Simulation summary

Compound & Space group & System & Functional & Result \\
\hline
ScInN2 & P4/mmm & -1% uniaxial strain along [110] & PBEsol & lowest optical phonon at the zone centre (negative if imaginary) 146.3 cm⁻¹ \\
HfZrSnGeO8 & Pm & uniaxial [001] strain of -1.5% & PBEsol & lattice constant a 4.755 Å; lattice constant b 3.159 Å; lattice constant c 9.300 Å; density 7.004 g/cm³; mean distance to the nearest neighbour 1.995 Å; shortest distance from Hf to its first shell of neighbours 2.052 Å \\